Calculated properties

r2SCAN+U gives Rb₂UBr₅F (Cm) a U-projected spin moment magnitude from a calculation with spin-orbit coupling of 1.50 μB and a total spin moment (SOC included) of 1.89 μB per formula unit.

r2SCAN+U gives Pa₃PuO₈ (Pm3̄m) an avg. Bader charge (Pa) of 2.80 e, an avg. Bader charge (Pu) of 2.14 e and an avg. Bader charge (O) of -1.32 e.

DFT (r2SCAN) gives ScCo₃GeC (P6/mmm) a product of resistivity and electron mean free path along the least favourable axis of 38.5 ×10⁻¹⁶ Ω m².

DFT (r2SCAN) gives Yb₃GaC (Pm3̄m) a reflectance at a wavelength of 450 nm of 37 %, a reflectance at a wavelength of 550 nm of 36 %, a reflectance at a wavelength of 633 nm of 39 % and a reflectance at a wavelength of 650 nm of 38 %.

r2SCAN+rVV10 predicts that GaAlTeS (P3m1) has a me* of 0.54 m0.

DFT (r2SCAN) gives PdCu₂Ag (Fm3̄m) a C_abs/V of a small sphere in water (400–700 nm) of 24 μm²/μm³ and a C_abs/V of a small sphere in water (700–1350 nm) of 4.8 μm²/μm³.

DFT (r2SCAN) gives MoCu4 (I4/mmm) an ε2 at 3 eV excluding the intraband (Drude) term of 16 and an ε2 at 5 eV excluding the intraband (Drude) term of 7.2.

DFT (r2SCAN) gives V₆MoRu₅ (Cmmm) a volume dependence of the magnetic moment, ∂ln m/∂ln V of 4.41 and an inverse volume compressibility of 252 GPa.

r2SCAN+rVV10 predicts that C₂H₂N₄O₂ (P2₁/c) has a mean Bader basin volume V_Bader of C of 6.8 Å³, a mean Bader basin volume V_Bader of H of 3.5 Å³, a mean Bader basin volume V_Bader of O of 15.8 Å³ and a mean Bader basin volume V_Bader of N of 11.9 Å³.

hybrid DFT (HSE06) predicts that HgV₄Cl₈ (C2/m) has a maximum absolute site-projected moment within V spheres of 2.50 μB.

r2SCAN+U gives Rb₃NpGe₂O₈ (C2/m) a mean Bader basin volume V_Bader of Rb of 25.3 Å³, a mean Bader basin volume V_Bader of Np of 15.3 Å³, a mean Bader basin volume V_Bader of Ge of 8.1 Å³ and a mean Bader basin volume V_Bader of O of 16.9 Å³.

DFT (r2SCAN) predicts that CeNi₄Al (Cmmm) has an unscreened free-carrier plasma energy ħω_p of 3.45 eV, a minimum unscreened ħω_p over polarizations of 3.01 eV, a lowest plasmon energy ħω_pl of 13.43 eV, a plasmonic figure of merit −ε′/ε″ at 633 nm of 0.34, a fraction of incident sunlight absorbed by an opaque specimen of 35 % and a visible light transmittance of a 10 nm film of 22 %.

r2SCAN+rVV10 gives BaAg₂GaTe₄ (I4̄2m) a Vzz at the Ag nucleus of 8.30 ×10²¹ V/m², a (Vxx − Vyy)/Vzz at the Ag site of 0.00, a Vzz at the Ba nucleus of -1.27 ×10²¹ V/m², a (Vxx − Vyy)/Vzz at the Ba site of 0.00, a magnitude of e²qQ/h at the Ba site of 7.26 MHz and a highest Ba NQR frequency of 3.63 MHz.

r2SCAN+rVV10 predicts that the Mössbauer signal from 119Sn nuclei in Pb₂MgSnS₅ (Cmc2₁) has a Sn Mössbauer isomer shift with respect to CaSnO₃ or SnO₂ of 1.37 mm/s, a QS(Sn) of 0.85 mm/s, a Vzz at the Sn nucleus of -10.1 ×10²¹ V/m² and a (Vxx − Vyy)/Vzz at the Sn site of 0.25.

DFT (r2SCAN) predicts that KMoSbO₆ (Ima2) has a me* of 6.70 m0.

DFT (r2SCAN) gives CuAuZn₃ (P2₁/m) a 3d-projected electron count per Cu site in the occupied bands of 9.8, an occupied Cu 3d band center relative to the Fermi level of -3.43 eV, a 5d-projected electron count per Au site in the occupied bands of 9.8, an occupied Au 5d band center relative to the Fermi level of -5.03 eV, a 3d-projected electron count per Zn site in the occupied bands of 10 and an occupied Zn 3d band center relative to the Fermi level of -7.84 eV.

DFT (r2SCAN) gives Ti₂VSi₂ (P4/mbm) a magnetization M of 0.00 Bohr magnetons per atom.

r2SCAN+rVV10 predicts that LaAcBiN (P4/nmm) has a Vzz at the Bi nucleus of 6.53 ×10²¹ V/m², a (Vxx − Vyy)/Vzz at the Bi site of 0.00, a magnitude of e²qQ/h at the Bi site of 66.6 MHz, a highest Bi NQR frequency of 11.1 MHz, a Vzz at the N nucleus of -1.19 ×10²¹ V/m² and a (Vxx − Vyy)/Vzz at the N site of 0.00.

DFT (r2SCAN) predicts that Pd2VTe4 (C2/m) has a 4d-projected electron count per Pd site in the occupied bands of 9.2, an occupied Pd 4d band center relative to the Fermi level of -3.48 eV, a 3d-projected electron count per V site in the occupied bands of 3.9, an occupied V 3d band center relative to the Fermi level of -1.71 eV, a 5s-projected electron count per Te site in the occupied bands of 1.8 and an occupied Te 5s band center relative to the Fermi level of -11.86 eV.

DFT (r2SCAN) predicts that CuSnAs (P3m1) has a closest Cu–As contact distance of 2.39 Å and a closest Cu–Sn contact distance of 2.79 Å.

r2SCAN+rVV10 gives Lu₂ZnSe₄ (Fd3̄m) an electron DOS mass mde of 0.19 m0, a 300 K effective density of conduction-band states NC of 2.1e+18 cm^-3, an energy separation to the next conduction band of 1.47 eV, an effective mass (holes) of 0.70 m0, a density of states effective mass of holes of 1.6 m0 and a 300 K effective density of valence-band states NV of 5e+19 cm^-3.

DFT (r2SCAN) gives Nd₂Re₃B₆ (C2/c) a C_abs/V of a small sphere in water (400–700 nm) of 11 μm²/μm³ and a C_abs/V of a small sphere in water (700–1350 nm) of 4.5 μm²/μm³.

DFT (r2SCAN) gives Y₂Pd₄GeSi₃ (P4̄m2) a product of resistivity and electron mean free path along the least favourable axis of 21.8 ×10⁻¹⁶ Ω m².

DFT (r2SCAN) predicts that ThCr₄Al₈ (I4/mmm) has an incompressibility of 99 GPa.

DFT (r2SCAN) gives Mg₃CuAg₂In₃ (P6̄2m) a spectral extent of optical hyperbolicity of 0.00 eV and a mean imaginary part of the interband dielectric function from 800 to 2500 nm of 58.

DFT (r2SCAN) gives KAu4In6 (P-6m2) a mean Bader basin volume V_Bader of K of 20.3 Å³, a mean Bader basin volume V_Bader of Au of 26.6 Å³ and a mean Bader basin volume V_Bader of In of 21.6 Å³.

r2SCAN+rVV10 predicts that CsLiUS₃ (Cmcm) has a mean Bader basin volume V_Bader of Cs of 37.1 Å³, a mean Bader basin volume V_Bader of Li of 3.4 Å³, a mean Bader basin volume V_Bader of U of 19.9 Å³ and a mean Bader basin volume V_Bader of S of 33.7 Å³.

hybrid DFT (HSE06) gives NaSrCd₂F₈ (Pmmm) a maximum absolute site-projected moment within F spheres of 0.30 μB.

hybrid DFT (HSE06) predicts that CaMg₂AsN (P4/mmm) has a calculated minimum direct energy gap of 0.62 eV and a calculated E_gap with SO coupling of 0.54 eV.

r2SCAN+U gives RbIn₂PuBr₆ (R3) a calculated VBM–CBM gap of 1.66 eV.

DFT (r2SCAN) predicts that Ra₄AcIr₃O₁₂ (C2/m) has a me* along a of 1.1 m0 and a me* along b of 4.3 m0.

DFT (r2SCAN) gives ScTi₂InC (P4/mmm) an unscreened free-carrier plasma energy ħω_p of 2.81 eV, a minimum unscreened ħω_p over polarizations of 2.36 eV, a lowest plasmon energy ħω_pl of 14.57 eV, a fraction of incident sunlight absorbed by an opaque specimen of 52 %, a visible light transmittance of a 10 nm film of 20 % and a spectral extent of optical hyperbolicity of 0.00 eV.